Calculated properties

crystal & case & method & remark & result \\
\hline
hydrogenated a-SiC containing 42 atom % H (Si₄₀C₄₄H₆₀ supercell) & reaction Si-Si + HBr → Si-Br + H-Si of one molecule with one Si-Si bond, single representative site, bond length 2.39 Å, nearest neighbors 1 H, 2 C and 1 Si for the attacked Si and 2 C and 2 Si for the leaving Si, whose other bonds lie at 95°, 115° and 130° to the breaking bond & r2SCAN+rVV10 & the glass is a bond-switching model & zero-point correction to the energy of the molecule beside the bond before it reacts (relative to the free gas and the empty glass) 0.06 eV; zero-point correction to the reaction energy (from the free gas and the empty glass) 0.10 eV \\
amorphous Ta2O5 & reaction Ta-O + CH3OH → Ta-OCH3 + H-O of one molecule with one Ta-O bond, at one 2.11 Å bond picked as typical, with the attacked Ta bonded to 6 O, and the leaving O to 3 Ta at angles of 104° and 127° to the bond & r2SCAN+rVV10 & a learned potential made the glass; other bonds change too; includes a lasting rearrangement of the glass & zero-point correction to the energy of the molecule beside the bond before it reacts (relative to the free gas and the empty glass) 0.16 eV \\
amorphous InGaZnO₄ network & reaction Zn-O + NH3 → Zn-NH2 + H-O of one molecule with one Zn-O bond, one representative bond (d = 1.97 Å), attacked Zn with 5 O neighbours, leaving O with 1 Ga, 1 Zn and 1 In neighbours at 99° and 126° to the bond & r2SCAN+rVV10 & a learned potential made the glass; other bonds change too & zero-point correction to the energy of the molecule beside the bond before it reacts (relative to the free gas and the empty glass) 0.13 eV \\
amorphous SiOCN with 11% H (modelled as Si40O40N18C10H14) & reaction Si-C + CH3OH → Si-OCH3 + H-C of one molecule with one Si-C bond, at one 1.98 Å bond picked for a low transition state and for a low product, with the attacked Si bonded to 2 O, 1 N and 1 C, and the leaving C to 2 H and 2 Si at angles of 97°, 109° and 140° to the bond & r2SCAN+rVV10 & the glass is a bond-switching model & zero-point correction to the energy of the molecule beside the bond before it reacts (relative to the free gas and the empty glass) 0.14 eV; zero-point correction to the transition-state energy (relative to the free gas and the empty glass) 0.05 eV; zero-point correction to the reaction energy (from the free gas and the empty glass) 0.08 eV \\